We ran HSE06 on delafossite CuInO2 (R-3m) and found that its ε_inf is 4.35, its optical index n is 2.09, its birefringence Δn is 0.172, its reflectivity below the band gap is 0.124 and its high-frequency polarizability α_∞ is 6.89 Å³ per formula unit.